{"compound": "(10-11)-oriented K2Sn(NH2)6 surface", "space_group": "R-3, no. 148", "system": "outermost layer H, subsurface NH2", "method": "r²SCAN", "mean of the two principal surface stresses (tension positive) [N/m]": 0.1}
{"compound": "(10-10)-oriented Hf5NiSn3 surface", "space_group": "P6_3/mcm, no. 193", "system": "outermost layer Sn, subsurface Hf", "method": "r²SCAN", "mean of the two principal surface stresses (tension positive) [N/m]": 3.2}
{"compound": "KGdW2O8", "space_group": "C2/c", "system": "(110) surface, ending in 3 O over W2O2", "method": "r²SCAN", "mean of the two principal surface stresses (tension positive) [N/m]": 1.9}
{"compound": "(101)-oriented Pt2AuAl surface", "space_group": "P4/mmm, no. 123", "system": "outermost layer half a layer of Au, subsurface Pt", "method": "r²SCAN", "mean of the two principal surface stresses (tension positive) [N/m]": 2.0}
{"compound": "Sr3Cu2Ga4", "space_group": "C2/m", "system": "(100) surface, ending in half a plane of Sr over Ga", "method": "r²SCAN", "mean of the two principal surface stresses (tension positive) [N/m]": 0.5}
{"compound": "La3Pt3Bi4", "space_group": "I-43d", "system": "(110) surface, ending in half a plane of Bi over LaPt", "method": "r2SCAN+rVV10", "mean of the two principal surface stresses (tension positive) [N/m]": 0.5}
{"compound": "(201)-oriented Cr3B2 surface", "space_group": "P4/mbm, no. 127", "system": "outermost layer B, subsurface Cr", "method": "r²SCAN", "mean of the two principal surface stresses (tension positive) [N/m]": 0.7}
{"compound": "(10-11)-oriented Pd3Te2 surface", "space_group": "R32, no. 155", "system": "outermost layer PdTe, subsurface Pd", "method": "r²SCAN", "mean of the two principal surface stresses (tension positive) [N/m]": 0.9}